Ca2SnP [Cmcm, orthorhombic] was studied in r²SCAN+rVV10, where its bulk elastic modulus equals 40 GPa.
SrFe2In3 [Cmcm, orthorhombic] was studied in r2SCAN, where its n(Fe 3d) per atom summed over filled states equals 6.7, its normalized first moment of the occupied Fe 3d projected density of states about E_F equals -2.61 eV, its n(In 5s) per atom summed over filled states equals 1.2, its normalized first moment of the occupied In 5s projected density of states about E_F equals -6.01 eV, its n(In 5p) per atom summed over filled states equals 2.6 and its normalized first moment of the occupied In 5p projected density of states about E_F equals -2.79 eV.